* Ca3CrN3 in Cmcm, (001) surface, 7.5 Å film: HSE06 (remark: doubtful: it includes the strain energy of another functional's geometry) surface energy 0.85 J/m2